Ba3SrTe4 (Cmmm), at 600 K / r2SCAN+rVV10 / phonon frequency at 50% of cumulative κ<sub>lat</sub> (grain size 100 nm): 49 1/cm / phonon frequency at 90% of cumulative κ<sub>lat</sub> (grain size 100 nm): 81 1/cm
AgVAsO<sub>6</sub> (C2/c, No. 15) / DFT (r2SCAN) / vibrational Helmholtz free energy at 50 K: 73 meV/atom / vibrational Helmholtz free energy at 100 K: 72 meV/atom / vibrational Helmholtz free energy at 200 K: 64 meV/atom / vibrational Helmholtz free energy at 298 K: 49 meV/atom / vibrational Helmholtz free energy at 600 K: -32 meV/atom / vibrational Helmholtz free energy at 1000 K: -192 meV/atom
Sc<sub>4</sub>GeTe<sub>4</sub> (C2/m, No. 12), conduction electrons / HSE06 + spin-orbit coupling / maximum S²σ/τ at room temperature: 4.0 ×10¹⁰ W/(m K² s) / maximum S²σ/τ at 600 K: 14 ×10¹⁰ W/(m K² s) / maximum S²σ/τ at 900 K: 25 ×10¹⁰ W/(m K² s)
Cr3(PO4)2 (P21/c) / r2SCAN+U and PBEsol+U / maximum polar-mode LO frequency ω<sub>LO</sub>: 1189 1/cm
Li<sub>2</sub>CrF<sub>6</sub> (P2<sub>1</sub>/c, No. 14) / r2SCAN+U / specific heat at constant volume at 298 K: 0.996 J/(g K)
erbium vanadate (I4<sub>1</sub>/amd, No. 141) / DFT (r2SCAN) / wavenumber of the most intense infrared band: 799 1/cm / absolute infrared intensity of the most intense band: 2807 km/mol / total intensity of the IR-active modes: 5533 km/mol / maximum polar-mode LO frequency ω<sub>LO</sub>: 974 1/cm
potassium lutetium sulfide (R-3m, No. 166) / DFT (r2SCAN) / ε(0): 11
carborundum (P3m1, No. 156), at 300 kelvin / DFT (r2SCAN) / lattice thermal conductivity: 400 W m⁻¹ K⁻¹ / κ<sub>lat</sub> without phonon-isotope scattering: 450 W m⁻¹ K⁻¹ / polycrystalline lattice thermal conductivity (100 nm grain size): 93 W m⁻¹ K⁻¹ / phonon thermal diffusivity D<sub>ph</sub>: 190 mm²/s / C<sub>V</sub>: 2.14 MJ/(m³ K) / heat-capacity-weighted anharmonic phonon linewidth as a percentage of frequency: 0.13; vs lab value: SiC (4H, P63mc): thermal conductivity = 4.9 W/(cm K) (300 K)
FeB-type LaCu / DFT (r2SCAN) / superconducting gap parameter Δ: 0.056 meV / London magnetic penetration depth: 97 nm / coherence length ξ: 830 nm / electronic heat capacity coefficient renormalised by electron-phonon coupling: 3.7 mJ/(K² mol of formula units) / density of states at the Fermi level for both spins: 0.54 per eV per atom / plasma frequency: 2.4 eV
RbPrTe4 (P4/nbm) / r2SCAN+rVV10 (remark: 4f levels left out) / energy above hull (E<sub>hull</sub>): 1 meV/atom / ρ: 5.57 g/cm^3 / E<sub>form</sub> (SOC): -1.137 eV/atom
RbAuI<sub>3</sub> (C2/m, No. 12) / r2SCAN + spin-orbit coupling (remark: The undoped crystal's own electrons and holes change the coefficient by 10 μV/K or more up to 10¹⁹ per cm³ at 600 K and up to 10²⁰ at 900 K, and the second set's often at heavier doping and lower temperature too. Those values, of which some even have their sign reversed, hang on the gap, and on giving electrons and holes the same relaxation time. r2SCAN usually makes a gap too narrow. HSE06 gives these bands a gap of 0.79 eV) / intrinsic electrical conductivity divided by the relaxation time at room temperature: 0.00029 ×10¹⁸ per Ω m s / intrinsic electrical conductivity divided by the relaxation time at 600 K: 0.095 ×10¹⁸ per Ω m s / intrinsic electrical conductivity divided by the relaxation time at 900 K: 0.79 ×10¹⁸ per Ω m s
FeGa<sub>2</sub>(PO<sub>4</sub>)<sub>3</sub> (C2, No. 5) / r2SCAN+U / Fe phonon band center: 274 1/cm / Ga phonon band center: 250 1/cm / P phonon band center: 646 1/cm / O phonon band center: 522 1/cm